Computed values

When substitutional N on the O site next to substitutional Al on the Ge site in argutite (GeO₂) (charge +1, spin 1/2, about C1 symmetry, nucleus: Ge with 6 O at 1.82 to 2.03 Å, 2.78 Å from the atom with the most spin) is calculated with PBEsol on HSE06 geometries (remark: this charge is never the stable one; the isotropic part lacks core polarization), the ⁷³Ge Fermi contact hyperfine interaction is -11.3 MHz and the b(⁷³Ge) (hyperfine tensor with A∥ = a + 2b) is -0.91 MHz. We ran HSE06 on Al on Ge's site next to N on Ge's site in diamond-cubic Ge (space group Fd-3m) (at the measured lattice, charge -1, spin 1/2, about Cs symmetry, nucleus: Ge with 4 Ge at 2.45 Å, 6.22 Å from the atom with the most spin) (remark: this charge is never the stable one; the isotropic part lacks core polarization) and found that its ⁷³Ge Fermi contact hyperfine interaction is -10.3 MHz and its b(⁷³Ge) (hyperfine tensor with A∥ = a + 2b) is -0.93 MHz.